C$_{14}$H$_{11}$NO$_4$S (P$\bar{1}$); r²SCAN+rVV10; a-axis hole effective mass 6.6 m₀
Fr$_2$Pb$_3$O$_6$ (francium lead oxide) (C2/m); r²SCAN; m*$_h$ (20° off [101]) 2.9 m₀; m*$_h$ (8° off [10$\bar{1}$]) 13 m₀; effective mass of holes in the b direction 14 m₀
TiCl$_2$F (Immm); r²SCAN+U+rVV10; a-axis hole effective mass 1.3 m₀; m$_h$* along c 9.8 m₀
PdSi$_{64}$ (palladium silicide) (R$\bar{3}$m); r²SCAN; in-plane (ab) hole effective mass 0.24 m₀; m$_h$* along c 0.95 m₀